Simulation summary

Mg5Pt4Ag [P4/mmm] | r2SCAN meta-GGA | ρλ along the worst axis: 15.3 ×10⁻¹⁶ Ω m²
SrGeP [P4/nmm] | r²SCAN+rVV10 | ρλ along the worst axis: 42.7 ×10⁻¹⁶ Ω m²